Simulation summary

Formula	System	Method	Remark	Result
bare W(110)	pentakis(dimethylamido)tantalum adsorbed on a full inhibitor layer of butanethiol (bound by BuSH → C4H9S* + ½ H2; 6.1 per nm²), 1.48 nm² cell	r2SCAN+rVV10	-	shortest H···H distance between the molecule and an inhibitor 2.25 Å; Δz of the precursor's Ta from the undisturbed layer's top heavy atom, positive above it 4.5 Å; sum of the Bader net atomic charges over the adsorbed molecule 0.00 e
amorphous HfO2 surface with an OH density of 6.7 nm⁻²	tetrakis(dimethylamido)hafnium adsorbed on a full inhibitor layer of (3-aminopropyl)triethoxysilane (bound by APTES + H* → SiC7H18NO2* + C2H6O; 1.7 per nm²), lateral cell area: 1.19 nm²	r2SCAN+rVV10	one patch of a glass that a learned potential made	shortest H···H distance between the molecule and an inhibitor 2.12 Å; Δz of the precursor's Hf from the undisturbed layer's top heavy atom, positive above it 0.1 Å; sum of the Bader net atomic charges over the adsorbed molecule 0.01 e